Computed values

When Sc₄Ni₃Al₁₆ [P4/mmm, no. 123] is calculated with DFT (r2SCAN), the average interband contribution to Im(ε) in the 800–2500 nm range is 36.
When La₃RuAg₂ [P2/m, no. 10] is calculated with DFT (r2SCAN), the average interband contribution to Im(ε) in the 800–2500 nm range is 28.
When Y₄AlSn₃ [Pmm2, no. 25] is calculated with DFT (r2SCAN), the average interband contribution to Im(ε) in the 800–2500 nm range is 19.
When Mg₄Pt₂GaSi [P6̄m2, no. 187] is calculated with DFT (r2SCAN), the average interband contribution to Im(ε) in the 800–2500 nm range is 15.
We ran DFT (r2SCAN) on BaCoRuAs₂ [I4̄m2, no. 119] and found that its average interband contribution to Im(ε) in the 800–2500 nm range is 18.
We ran DFT (r2SCAN) on HfNb₂Si [Cmcm, no. 63] and found that its average interband contribution to Im(ε) in the 800–2500 nm range is 36.
We ran DFT (r2SCAN) on hcp Ho [P63/mmc] and found that its average interband contribution to Im(ε) in the 800–2500 nm range is 24.
When SrNiSn₂ [Pnma, no. 62] is calculated with DFT (r2SCAN), the average interband contribution to Im(ε) in the 800–2500 nm range is 34.
We ran DFT (r2SCAN) on Hf₂MnCu [P4/mmm, no. 123] and found that its average interband contribution to Im(ε) in the 800–2500 nm range is 36.
We ran DFT (r2SCAN) on ScCoBC [P4/nmm, no. 129] and found that its average interband contribution to Im(ε) in the 800–2500 nm range is 30.
We ran DFT (r2SCAN) on Ti₂VB₂ [Immm, no. 71] and found that its average interband contribution to Im(ε) in the 800–2500 nm range is 37.
We ran DFT (r2SCAN) on Nb5Si2Sb [I4/mcm] and found that its average interband contribution to Im(ε) in the 800–2500 nm range is 39.
When Rh₂InAl [P4/mmm, no. 123] is calculated with DFT (r2SCAN), the average interband contribution to Im(ε) in the 800–2500 nm range is 21.
We ran DFT (r2SCAN) on Hf₂ZnAl [Amm2, no. 38] and found that its average interband contribution to Im(ε) in the 800–2500 nm range is 20.
We ran DFT (r2SCAN) on CaLa₂Rh₄As₃ [P4̄m2, no. 115] and found that its average interband contribution to Im(ε) in the 800–2500 nm range is 22.
When Zr₃Ni₂PdZn₃ [P6̄2m, no. 189] is calculated with DFT (r2SCAN), the average interband contribution to Im(ε) in the 800–2500 nm range is 34.
We ran DFT (r2SCAN) on Mg2PdAgAu4 [P4/mmm] and found that its average interband contribution to Im(ε) in the 800–2500 nm range is 20.
We ran DFT (r2SCAN) on LaNiRh [P-6m2] and found that its average interband contribution to Im(ε) in the 800–2500 nm range is 35.
We ran DFT (r2SCAN) on LaMg₄In₂ [P4₂/mnm, no. 136] and found that its average interband contribution to Im(ε) in the 800–2500 nm range is 39.
When Ba₄BiAs₂ [I4̄2d, no. 122] is calculated with r²SCAN+rVV10, the average interband contribution to Im(ε) in the 800–2500 nm range is 6.3.
When LaIrAs₂ [Cmcm, no. 63] is calculated with DFT (r2SCAN), the average interband contribution to Im(ε) in the 800–2500 nm range is 23.
We ran DFT (r2SCAN) on KAuSn₃ [I4mm, no. 107] and found that its average interband contribution to Im(ε) in the 800–2500 nm range is 27.
When ScHf₃ [Pmmn, no. 59] is calculated with DFT (r2SCAN), the average interband contribution to Im(ε) in the 800–2500 nm range is 32.
We ran DFT (r2SCAN) on Rh₄Ga₃Sn [I4/mmm, no. 139] and found that its average interband contribution to Im(ε) in the 800–2500 nm range is 15.